NiSi in Pnma, free-standing 1.28 nm thick (100) film, 20 atomic layers, both faces Si-terminated and cut 0.87 Å above the next Ni layer, with 5.4 Cl atoms/nm² adsorbed in an ordered layer on the top face by DFT (r2SCAN) (remark: not checked against measurements) -> adsorption energy per Cl atom (against ½ Cl2, negative if bound, without zero-point energy) -2.34 eV
titanium disilicide in Fddd, substrate-free layer, 1.24 nm thick, parallel to the (111) plane, a the shortest and c the longest lattice parameter, 20-atomic-layer film, Si-terminated top and bottom by a cut 0.28 Å above the next Si layer, Cl coverage of 4.4 atoms/nm² as an ordered layer on the top face by RPBE on rescaled r²SCAN geometries (remark: not checked against measurements; for the clean film: partly reconstructed from the ideal cut) -> adsorption energy per Cl atom (against ½ Cl2, negative if bound, without zero-point energy) -1.70 eV
MoP in P-6m2, free-standing 1.11 nm thick (0001) film, 7 atomic layers, both faces Mo-terminated, with 5.5 Cl atoms/nm² adsorbed in an ordered layer on the top face by PBEsol on rescaled r²SCAN geometries (remark: not checked against measurements; the adsorbed atoms are so close that they probably repel and overlap) -> adsorption energy per Cl atom (against ½ Cl2, negative if bound, without zero-point energy) -3.26 eV